Calculated properties

Formula  Space group  Case  Functional  Mean binding energy of potassium atoms occupying interstitial voids [eV/atom]  Average K insertion potential vs. K metal [V]  ΔV/V0 on K insertion [%]  Inserted K per f.u.  Energy of the K-filled structure relative to competing phases [meV/atom]
hexagonal titanium oxyfluoride  P6̄m2, hexagonal  element: K  r2SCAN+U  2.79  2.79  2.7  0.33  49